1. Ru2Ba3O9 [R-3m, rhombohedral]: r2SCAN V/N 14 Å3/atom